Calculated properties

With PBEsol, we obtain for Ta4Ti3C7 in Cm (-1% biaxial strain in the (001) plane) a density of states N(E) averaged over approximately E_F ± 0.4 eV of 0.293 states/eV per atom, an E_strained − E_unstrained of 4.833 meV per atom and an average in-plane stress (tensile positive) of -6.886 GPa.

Calculations on TaMoPt4Si6 in #6 (-0.8% uniaxial strain along [001]) with PBE yield a density of states N(E) averaged over approximately E_F ± 0.4 eV of 0.226 states/eV per atom, an E_strained − E_unstrained of 0.755 meV per atom and a σ_uniaxial (tensile > 0) of -1.976 GPa.

With r2SCAN+rVV10, we obtain for W3VS7Se in #156 (+2% biaxial strain in the (0001) plane) a density of states N(E) averaged over approximately E_F ± 0.4 eV of 0.126 states/eV per atom, a spin polarization P close to the Fermi level of -33.00 % and a maximum local spin moment of 0.959 Bohr magnetons.

Calculations on PtTi in #123 (on the lattice of PtFe) with PW91 yield a density of states N(E) averaged over approximately E_F ± 0.4 eV of 1.076 states/eV per atom.

Calculations on Hf6CN5 in #12 (+0.8% uniaxial strain along [100]) with PBE yield a density of states N(E) averaged over approximately E_F ± 0.4 eV of 0.266 states/eV per atom, an E_strained − E_unstrained of 1.107 meV per atom and a σ_uniaxial (tensile > 0) of 3.774 GPa.

With rSCAN, we obtain for TaNb5AsP5 in Cm a density of states N(E) averaged over approximately E_F ± 0.4 eV of 0.225 states/eV per atom.

Calculations on TaW2MoS8 in #187 (+0.5% biaxial strain in the (0001) plane) with PBE+D3(BJ) yield a density of states N(E) averaged over approximately E_F ± 0.4 eV of 0.174 states/eV per atom, an E_strained − E_unstrained of 0.648 meV per atom and an average in-plane stress (tensile positive) of 1.409 GPa.

With PBEsol, we obtain for WSbO4 in I41/a a density of states N(E) averaged over approximately E_F ± 0.4 eV of 0.443 states/eV per atom.